Calculated properties

Task: estimate the r2SCAN+rVV10//rev-vdW-DF2 result for N2O(ads) → NO(ads) + N(ads) on Me-amd-precovered (2.5 nm⁻²) Rh(111) (1.57 nm² cell, Me-amd: N,N'-dimethylacetamidinate) (remark: not checked against measurements; the slab's lower magnetic state isn't used).
Answer: reaction energy (each species adsorbed separately) -2.00 eV